Computed values

When atomic oxygen on the (0001) surface of ruthenium precovered with 1.3 ethylcyclopentadienyl groups per square nanometer (surface cell area 1.59 nm²) is calculated with r2SCAN+rVV10//rev-vdW-DF2 (remark: the same calculation in rev-vdW-DF2 missed its lab check on clean surfaces), the formation energy (reference species: H2O(g), H2(g)) is -0.77 eV.
We ran harmonic transition-state theory on r2SCAN+rVV10//rev-vdW-DF2 on *AlClF → *AlF + *Cl on the Al/Co-terminated CoAl(110) facet (remark: the same calculation in rev-vdW-DF2 missed its lab check on barriers; the slab's lower magnetic state isn't used) and found that its log10 k_f(200 °C) in s⁻¹ is 10.4, its log10 k_f(300 °C) in s⁻¹ is 10.8, its log10 k_f(400 °C) in s⁻¹ is 11.0 and its log10 of the reverse rate constant in s⁻¹ at 300 °C, per site at unit coverages is 8.1.
We ran LDA on sphalerite-type AlN with Sc occupying 20.8% of the cation sublattice (fully relaxed, single Al38Sc10N48 SQS) and found that its lattice constant a is 4.438 Å.
When an isolated system of one neutral fluorine atom and one neutral potassium atom (lowest electronic state found, relative to the separated-atom limit) is calculated with scalar-relativistic MP2 (remark: not checked against measurements), the pair interaction energy at an interatomic distance of 1.5 Å is 0.335 eV, the pair interaction energy at an interatomic distance of 1.6 Å is -1.826 eV and the pair interaction energy at an interatomic distance of 1.8 Å is -4.234 eV.
When gaseous GeMe(NH2)3 (name: triamino(methyl)germane) is calculated with PBE0-D3(BJ)//ωB97X-D3(BJ) (remark: not checked against measurements), the vertical IP is 8.73 eV and the AIE is 8.11 eV.
We ran optB88-vdW//rev-vdW-DF2 on the reaction CH3C(O)NCH* + O* → CH3C(O)NC* + OH* on Rh(111) (remark: the same calculation in rev-vdW-DF2 missed its lab check) and found that its E_a relative to separately adsorbed reactants is 1.56 eV.
We ran LDA on polar orthorhombic (Pca21) ZrO2 with Al on 3.12% of the cation sites and F on 1.56% of the anion sites (stress-free, one quasi-random Zr31AlO63F cell, uniform polarization reversal through the tetragonal structure) (remark: the same calculation in r2SCAN+rVV10 missed its lab check; real films switch at far lower fields) and found that its intrinsic switching field from the maximum slope of the energy path, forward is 10.1 MV/cm and its intrinsic coercive field for backward switching, from the steepest slope of the energy path is 10.9 MV/cm.
When an O atom (bonded to 3 In at 2.11 to 2.17 Å) in a-InGaO (In:Ga = 3:1) (undefected host, quenched structure no. 4) is calculated with r2SCAN (remark: such values missed their lab check; a learned potential made the glass), the ¹⁷O quadrupolar coupling constant C_Q is 3.80 MHz and the EFG asymmetry parameter η is 0.74.